Computed values

ordered Sn0.5Si0.5O2 in #5; GW (G0W0 from PBE); calculated energy band gap 4.9 eV
ordered GaSe0.625S0.375 in #156, neutral vacancy on the S sublattice (V_S) (site 1 of 3), cell size N_atoms = 48; PBE+D3(BJ); calculated maximum gap around the Fermi energy 0.465 eV; calculated E_gap (HOMO-LUMO) 0.465 eV
Zn2PdPt(110) surface in #47, 8.7 Å slab; DFT-PBEsol; E_surf 1.5 J/m2
Sn2AuPd(10-10) surface in #164, 3.7 Å slab; DFT-PBE; nearest-neighbor distance averaged over all atoms 2.714 Å; distance between the top and bottom atomic planes of the slab 1.978 Å; minimum interatomic distance 2.693 Å